MACE-MPA-0 (machine-learned potential) run on monoclinic Cd₅Be₃S₇Te (Cm) finished: formation energy = -0.66 eV per atom
DFT-PBEsol run on orthorhombic Ca₂Nb₂SnGe (Cmcm), uniaxially strained by +1% along [010] finished: density of states within about 0.4 eV of the Fermi level = 0.624 states/eV per atom, energy relative to the unstrained cell = 0.582 meV/atom, uniaxial stress, positive in tension = 0.791 GPa
DFT-r2SCAN run on MgCdHg2Se4 (P-1), +2.4% biaxial strain in the (010) plane finished: hole mass (harmonic mean over directions) = 0.751 m_e, energy relative to the unstrained cell = 3.145 meV/atom, mean in-plane stress, positive in tension = 0.816 GPa
r2SCANh run on orthorhombic Al₃BAs₃Sb (Amm2), uniaxially strained by -3% along [001] finished: calculated smallest direct gap = 1.452 eV